First-principles data

Q: What does r2SCAN give for Cu on Zn's site next to Sn on Zn's site in wurtzite ZnO (P63mc) (charge +1, atom: Sn with 4 O at 1.95 to 2.04 Å, part of the defect)?
A: The QTAIM atomic charge of Sn in the ground state is 2.31 e.

Task: estimate the r2SCAN result for Sn migration by the vacancy mechanism in RuAl (Pm-3m) (on Ru's site, paired with a vacancy of Ru).
Answer: Q_B(Sn, TS) from Bader charge analysis -0.46 e, magnetic moment of Sn at the transition state 0.0 Bohr magnetons, V_rel (saddle point) 11.1 Å^3, shortest Sn–Al separation in the transition-state geometry 2.78 angstrom and shortest Sn–Ru separation in the transition-state geometry 2.83 angstrom

Task: estimate the r2SCAN on r2SCAN+rVV10 geometries result for a Sn atom (in C8H25N4Sn; bonded to 4 N, and to 2 O of the surface) of reacted Sn(NMe2)4 (turned into C8H25N4Sn (with H from the slab, on Hf and O)) on amorphous HfO2 with 6.7 OH per nm² (coverage 0.84 per nm²) (remark: one small patch, and a learned potential made the glass; other products may be lower).
Answer: atoms-in-molecules (AIM) charge on Sn in the ground state 2.30 e, final-state partial charge on Sn from Bader analysis, including the charge of the core hole 2.52 e and Bader electrons gained by the adsorbate upon core-hole creation (overestimates the charge transfer) 0.23

Task: estimate the r2SCAN result for Sn_Ta in a-TaC (mean across local environments, one per site) (remark: a learned potential made the glass).
Answer: q_Bader(Sn) 0.68 e, QTAIM atomic volume of Sn 17.4 Å^3, atomic magnetic moment of Sn 0.0 Bohr magnetons and nearest-neighbor distance of Sn 2.35 angstrom

Q: What does r2SCAN give for Sn diffusing interstitially in ZrN (Fm-3m)?
A: The Q_B(Sn, TS) from Bader charge analysis is 0.07 e, the magnetic moment of Sn at the transition state is 0.0 Bohr magnetons, the V_rel (saddle point) is 35.7 Å^3, the shortest Sn–N separation in the transition-state geometry is 2.06 angstrom and the shortest Sn–Zr separation in the transition-state geometry is 2.42 angstrom.

Task: estimate the r2SCAN (VASP) result for Sn_As at the (110) APB in GaAs (F-43m) (after a lateral shift from the ideal structure, charge state -1).
Answer: QTAIM charge of Sn in the site adjacent to the fault plane 0.1 e, distance from Sn on the site closest to the fault plane to its nearest Ga neighbor 2.551 angstrom, Sn off-site displacement (site nearest the fault plane) 0.02 angstrom, Bader charge on Sn in the bulk-like region far from the fault -0.1 e, d_min(Sn–Ga) far from the fault 2.529 angstrom and distance of the Sn atom from its ideal site in the bulk-like region far from the fault 0.00 angstrom

Task: estimate the r2SCAN result for a Sn–vacancy defect pair (Sn(Ga)–V(Zn)) in InGaZnO4 (P2/m) (Ga and Zn ordered in rows, charge -1, atom: Sn with 5 O at 1.96 to 2.05 Å, part of the defect).
Answer: QTAIM atomic charge of Sn in the ground state 2.45 e

Task: estimate the r2SCAN result for Sn on Ga's site at the I1 stacking fault on (0001) in GaN (P63mc) (charge +1).
Answer: QTAIM charge of Sn in the site adjacent to the fault plane 2.05 e, shortest interatomic distance from Sn at the site adjacent to the fault plane (closest site) 2.042 angstrom, Bader charge on Sn in the bulk-like region far from the fault 2.05 e and d_NN(Sn) far from the fault 2.043 angstrom

Task: estimate the r2SCAN result for Sn on Ta's site in amorphous Ta2N (mean over sites) (remark: a learned potential made the glass).
Answer: q_Bader(Sn) -0.10 e, QTAIM atomic volume of Sn 19.9 Å^3, atomic magnetic moment of Sn 0.0 Bohr magnetons and nearest-neighbor distance of Sn 2.42 angstrom

Q: What does r2SCAN on r2SCAN+rVV10 geometries give for a Sn atom (bonded to 4 Cl, and to Si of the surface) of intact adsorbed SnCl4 on pristine (010) facet of Pnma NiSi (smallest lattice constant b) (adsorption density 0.89 nm⁻²) (remark: the thin slab distorts; the surface is metastable, as it has a lower form; partly dissociated, with a bond stretched by over 18%; at best metastable, as a reacted form is lower)?
A: The atoms-in-molecules (AIM) charge on Sn in the ground state is 1.30 e, the final-state partial charge on Sn from Bader analysis, including the charge of the core hole is 1.40 e and the Bader electrons gained by the adsorbate upon core-hole creation (overestimates the charge transfer) is 0.79.

Task: estimate the r2SCAN result for an excess Sn atom in non-crystalline Ta50Si20N30 (inserted into the largest voids, then relaxed, average over sites) (remark: a learned potential made the glass).
Answer: Sn Bader charge in the transition state for the lowest-barrier migration hop -0.22 e, V_B(Sn) at the TS of the lowest-E_a hop 21.9 Å^3, magnetic moment of Sn at the saddle point of the jump with the lowest migration barrier 0.0 Bohr magnetons and distance from Sn to its nearest atom at the easiest hop's saddle 2.52 angstrom

Task: estimate the r2SCAN result for cleavage through a sheet of Sn on Si sites in the (111) plane of Si (Fd-3m) (1.95 Sn per nm² or 1 per 4 primitive cells of the plane, neutral cell, cut between atomic planes 2.36 Å apart, with Sn on the relaxed surface after cleaving).
Answer: Sn Bader charge 0.27 e, shortest Sn-Si interatomic distance 2.579 angstrom and signed perpendicular distance Δz of Sn above the outermost atom of the host 0.99 angstrom

Q: What does r2SCAN give for a F dopant on an O site (F(O)) in α-SnO (P4/nmm) (charge +1, atom: Sn with 3 O at 2.14 to 2.23 Å and 1 F at 2.37 Å, 2.4 Å from the defect)?
A: The QTAIM atomic charge of Sn in the ground state is 1.33 e and the Bader charge difference Δq of Sn (defective minus pristine crystal) is 0.01 e.

Q: What does r2SCAN on r2SCAN+rVV10 geometries give for a Sn atom (bonded to 4 Cl, and to O of the surface) of intact adsorbed SnCl4 on low-cristobalite SiO2 (101) facet terminated by single silanols at 4.9/nm² (adsorption density 0.61 nm⁻²)?
A: The atoms-in-molecules (AIM) charge on Sn in the ground state is 2.10 e, the final-state partial charge on Sn from Bader analysis, including the charge of the core hole is 2.28 e and the Bader electrons gained by the adsorbate upon core-hole creation (overestimates the charge transfer) is 0.11.

Q: What does r2SCAN+rVV10 give for one Sn atom on a free-standing trigonal-prismatic (1H) MoS2 monolayer missing one S atom from its upper face (landing site when arriving from above)?
A: The q_Bader(Sn) is 0.52 e, the local magnetic moment on the Sn atom from Hirshfeld partitioning is 0.24 Bohr magnetons, the total magnetic moment is 2 Bohr magnetons and the nearest-neighbor Sn–Mo distance is 2.99 angstrom.

Q: What does r2SCAN+rVV10 give for one Sn adatom on unsupported graphene with a divacancy whose 4 edge carbons are replaced in alternation by N and O (relaxed adsorption geometry)?
A: The q_Bader(Sn) is 1.35 e, the local magnetic moment on the Sn atom from Hirshfeld partitioning is 0.00 Bohr magnetons, the total magnetic moment is 0 Bohr magnetons, the nearest-neighbor Sn–N distance is 2.23 angstrom and the nearest-neighbor Sn–O distance is 2.30 angstrom.

Task: estimate the r2SCAN result for an excess Sn atom in non-crystalline Ta75Si25 (inserted into the largest voids, then relaxed, average over sites) (remark: a learned potential made the glass).
Answer: net Bader charge on Sn in the relaxed resting position -0.55 e, volume of the Bader basin of Sn at its resting site 20.7 Å^3, local moment on the Sn atom at its resting site 0.0 Bohr magnetons and shortest interatomic distance from Sn after relaxation 2.65 angstrom

Q: What does r2SCAN give for a Zn–vacancy defect pair (Zn(Sn)–V(O)) in rutile SnO2 (charge 0, atom: Sn with 5 O at 1.95 to 2.04 Å, 2.3 Å from the defect)?
A: The QTAIM atomic charge of Sn in the ground state is 2.48 e and the Bader charge difference Δq of Sn (defective minus pristine crystal) is -0.10 e.

Task: estimate the r2SCAN+rVV10 result for Sn single atom on defective free-standing 1H-WS2 monolayer with one missing W atom (relaxed adsorption geometry).
Answer: q_Bader(Sn) 1.08 e, local magnetic moment on the Sn atom from Hirshfeld partitioning 0.00 Bohr magnetons, total magnetic moment 0 Bohr magnetons and nearest-neighbor Sn–S distance 2.50 angstrom

Task: estimate the r2SCAN result for an extra Sn atom in amorphous WN (relaxed from the largest voids, mean over sites) (remark: a learned potential made the glass).
Answer: Sn Bader charge in the transition state for the lowest-barrier migration hop 0.74 e, V_B(Sn) at the TS of the lowest-E_a hop 19.2 Å^3, magnetic moment of Sn at the saddle point of the jump with the lowest migration barrier 0.0 Bohr magnetons and distance from Sn to its nearest atom at the easiest hop's saddle 2.17 angstrom

Task: estimate the r2SCAN on r2SCAN+rVV10 geometries result for a Sn atom (bonded to 4 N) of gaseous tetrakis(dimethylamido)tin (Sn(NMe2)4) (isolated-molecule calculation).
Answer: atoms-in-molecules (AIM) charge on Sn in the ground state 2.09 e and final-state partial charge on Sn from Bader analysis, including the charge of the core hole 2.29 e

Q: What does r2SCAN give for an excess Sn atom in non-crystalline Ta50N32O18 (inserted into the largest voids, then relaxed, average over sites) (remark: a learned potential made the glass)?
A: The net Bader charge on Sn in the relaxed resting position is 0.29 e, the volume of the Bader basin of Sn at its resting site is 22.2 Å^3, the local moment on the Sn atom at its resting site is 0.0 Bohr magnetons and the shortest interatomic distance from Sn after relaxation is 2.34 angstrom.

Task: estimate the r2SCAN on r2SCAN+rVV10 geometries result for a Sn atom (in C6H18N3Sn; bonded to 3 N, and to Co and 2 Si of the surface) of reacted Sn(NMe2)4 (split into C6H18N3Sn (on Co and Si) and C2H6N (on Si)) on bare CoSi2(111), ending in a Si-Co-Si trilayer (coverage 0.91 per nm²) (remark: other products may be lower).
Answer: atoms-in-molecules (AIM) charge on Sn in the ground state 1.37 e, final-state partial charge on Sn from Bader analysis, including the charge of the core hole 1.34 e and Bader electrons gained by the adsorbate upon core-hole creation (overestimates the charge transfer) 0.93

Q: What does r2SCAN give for an excess Sn atom in non-crystalline Ru37Ta37N26 (inserted into the largest voids, then relaxed, average over sites) (remark: a learned potential made the glass)?
A: The Sn Bader charge in the transition state for the lowest-barrier migration hop is 0.04 e, the V_B(Sn) at the TS of the lowest-E_a hop is 20.4 Å^3, the magnetic moment of Sn at the saddle point of the jump with the lowest migration barrier is 0.0 Bohr magnetons and the distance from Sn to its nearest atom at the easiest hop's saddle is 2.40 angstrom.